[DFT-LDA] perovskite BaTiO3 with 7 Ca for Ba in 8 formula units, one quasi-random cell, stress-free, space group Pm, pseudocubic axes a ≤ b ≤ c (remark: not checked against measurements; the perovskite cell's tilts and polarity may come from its cation order): largest absolute difference between a cell angle and 90° = 0.1 degrees